First-principles data

Task: estimate the DFT-PBEsol result for a (10-10) slab of YPt₂Ga (slab thickness of about 11 Å, surface indexed in the ordered cell).
Answer: vacuum work function 3.8 eV

Q: What does DFT-r2SCAN give for a Ba₂PtSi(11-20) slab (space group R3m, No. 160) (t_film = 6.5 Å)?
A: The vacuum work function is 2.5 eV.

Q: What does DFT-r2SCAN give for a BeGeSb₂(110) slab (space group I-42d, No. 122) (t_film = 6.2 Å)?
A: The vacuum work function is 4.9 eV.

Task: estimate the DFT-PBEsol result for a NbW₅Mo₄(110) slab (space group P4/mmm, No. 123) (t_film = 8.9 Å).
Answer: vacuum work function 4.8 eV

Q: What does HISS give for a Zr₄In₂N(110) slab (space group I4₁/amd, No. 141) (t_film = 7.8 Å)?
A: The vacuum work function is 3.5 eV.

Q: What does DFT-HSE06 give for the (10-10) surface of Sc3Ru3Ge2Si (space group P-62m) (17.9 Å film) (remark: doubtful)?
A: The vacuum work function is 4.1 eV.

Task: estimate the v2-sregTM result for the (101) surface of Nb2Cu (space group I4/mcm) (3.8 Å film).
Answer: vacuum work function 4.3 eV

Q: What does DFT-PBEsol give for a Rh₄PtGa₅(110) slab (space group P4/mmm, No. 123) (t_film = 6.2 Å)?
A: The vacuum work function is 4.8 eV.